crystal; space group; case; functional; remark; result; experimental value
rhombohedral Y8Ge3SbTe4; R-3m, #166; -; HSE06; -; density of states within about 0.4 eV of the Fermi energy 0.180 states/eV per atom; -
Zr6CuAs2; -; thin (10-10)-oriented layer, roughly 13 angstroms thick, using the ordered phase's crystallographic axes, outermost zirconium atoms replaced by titanium; HSE06; -; "density of states within about 0.2 eV of the Fermi energy 0.529 states/eV per atom; spin polarisation near the Fermi level 3.80 %; largest atomic spin magnetic moment 1.460 μ_B"; -
(1 1 0)-oriented tetragonal Ca4PbTe5 surface; I4/mmm, #139; 9.5 Å thick; PBEsol; -; surface formation energy 0.34 J m⁻²; -
tetragonal ordered Ba0.5Sr0.25Ca0.25; P4/mmm, #123; La-for-Sr substitution, 1 in every 8 substituted; PBEsol; -; energy of substitution 0.54 eV; -
CaPtAl4; P21/m; Zn substituting for Al (4-fold site), 1 in 16; WC; -; density of states within about 0.4 eV of the Fermi energy 0.333 states/eV per atom; -
tetragonal Y2CdGe2; P4/mbm, #127; -; r2SCAN; -; "lattice constant a 7.306 angstrom; lattice parameter c 4.190 angstrom"; -
GeSi3C; R3m; Al substituting for Si (site 3 of 6), 1 in 18; r2SCAN+rVV10; -; density of states within about 0.4 eV of the Fermi energy 0.114 states/eV per atom; -
orthorhombic MgFeAlO4; Imma, #74; -; rigid-ion Morse (force field); not the ground state; V/N 9.6 A^3/atom; -
IrB; P-6m2; C substituting for B, 1 in 18; r2SCAN; -; density of states within about 0.4 eV of the Fermi energy 0.322 states/eV per atom; -
tetragonal Ir3Si; I4/mcm, #140; -; HISS; -; density of states within about 0.4 eV of the Fermi energy 0.339 states/eV per atom; -
zinc-blende InAs; F-43m; Na substituting for In, 1 in 16; mBJ; doubtful: the moment doesn't fit the electron count, so bands are partly filled on this k-mesh; "calculated largest spacing between adjacent energy levels near the Fermi level 0.510 eV; calculated ε(lowest unoccupied) − ε(highest occupied) 0.000 eV"; undoped InAs (zinc blende, F-43m): band gap 0.36 eV
rhombohedral NaAcTe2; R-3m, #166; neutral Ac self-interstitial, 28-atom supercell, referenced to the pure elements; r2SCAN; doubtful: a label or description may not fit the structure that was computed; E_form 0.91 eV; -